DFT results

r2SCAN predicts that GaAl7N8 in Amm2 has a lattice parameter along the a axis of 3.295 angstrom, a cell parameter along the b axis of 8.412 angstrom and a lattice parameter c of 11.41 angstrom. HSE12 gives a neutral Pt-on-Ag antisite defect in monoclinic Pt3Ag in C2/m, no. 12 (36-site supercell) a DOS within ~0.4 eV of E_F of 0.662 states/eV per atom. r2SCAN gives orthorhombic La3In2(0 1 0) surface in Immm, no. 71 (11.1 Å thin film) a mean nearest-neighbor separation of 3.111 angstrom, a z_max − z_min of the slab's atomic positions of 10.21 angstrom and a smallest interatomic separation of 2.916 angstrom. rev-vdW-DF2 predicts that the neutral Te vacancy (6-fold site) in rhombohedral BiSb2Te4 in R-3m, no. 166 (28-site supercell, all Δμ = 0 relative to the elemental phases) (remark: doubtful: it includes the strain energy of another functional's geometry) has a ΔE_f of 0.10 eV. HSE06 gives monoclinic Li4SeO5(0 0 1) surface in C2/c, no. 15 (15.5 Å thin film) an electron affinity (EA) of 1.77 eV. vdW-DF3-opt2 predicts that Hf2V2C3 in C2/m has a DOS within ~0.4 eV of E_F of 0.422 states/eV per atom. PBEsol predicts that the neutral Zr vacancy (next to 12 Mn and 4 Zr) in trigonal Zr3Mn8Ga in P3m1, no. 156 (36-site supercell, all Δμ = 0 relative to the elemental phases) (remark: doubtful) has a ΔE_f of 3.56 eV. HSE06 predicts that Pd at the Au position in hexagonal LaAuBi in P63/mmc, no. 194 (1 of 12 replaced) has a calculated ε(lowest unoccupied) − ε(highest occupied) of 0.000 eV. PBEsol gives monoclinic Y3Sc7(1 0 0) surface in C2/m, no. 12 (8.3 Å thin film) a γ_surf of 1.27 J m-2. optB88-vdW predicts that cubic IrPdCuGa(1 1 0) surface in F-43m, no. 216 (6.3 Å thin film) (remark: doubtful: it includes the strain energy of another functional's geometry) has a γ_surf of 1.69 J m-2. r2SCAN predicts that trigonal Fe2Co in P-3m1, no. 164 has a v_t (polycrystal) of 3.521 km/s and a Debye temperature from elastic constants of 517.8 K. HSE06 gives cubic PdAgZn2(1 1 0) surface in Fm-3m, no. 225 (10.8 Å thin film) a work function of 4.50 eV.